First-principles data

## (0001) surface of InN, hydrogen-terminated away from the reaction site, reaction N2H4(g) + CH3* → N2H3* + CH4(g) (exchange with a surface group; the molecule's H atom bonds to the surface group's C atom, and the rest of the molecule stays on the surface) at a surface In atom, 0.75 ML H coverage, H on an adjacent In, 1.30 nm² surface cell
HSE06-D3(BJ)//r2SCAN+rVV10 results
remark: not checked against measurements
barrier height referenced to the adsorbed state: 1.45 eV
ΔE_TS with reactants at infinite separation as reference: -0.21 eV
backward barrier from the adsorbed products: 0.33 eV

## cyclo[CH(SiI3)CHCHCHCH](ad) → C5H5(ad) + SiI3(ad) step on the Si termination of C49-TiSi2(021) (unit cell with a < c < b)
harmonic transition-state theory on r2SCAN+rVV10//rev-vdW-DF2 results
remark: the same calculation in rev-vdW-DF2 missed its lab check on barriers; the surface itself rearranges; an adsorbate has partly split
log10 of the reverse rate constant in s⁻¹ at 300 °C, per site at unit coverages: -2.6